* a-InGaZnO₄ (cooling rate 270 K/ps), O atom (bonded to 3 In and 1 Zn; 2.93 Å from the defect) at an O vacancy (charge 0; the missing O was bonded to 1 In, 1 Ga and 1 Zn; nearest metals Ga at 1.6 Å, In at 2.4 Å, Zn at 2.5 Å, Zn at 2.8 Å and In at 3.0 Å): LAK on r²SCAN geometries (remark: such values missed their lab check; a learned potential made the glass; it may ionize in a larger cell) NQCC C_Q for ¹⁷O 1.68 MHz